1. N on O's site in amorphous In-Ga-Zn oxide (In:Ga:Zn = 5:1:6), at an O site originally bonded to Ga at 1.82 Å, In at 2.15 Å, In at 2.16 Å: r2SCAN (remark: a learned potential made the glass; not checked against measurements, and a related check on crystals missed; the RPA puts such levels lower in energy; one site in one model; may include the glass's own relaxation) trap depth E$_c$ − E$_t$ (+/-) 0.07 eV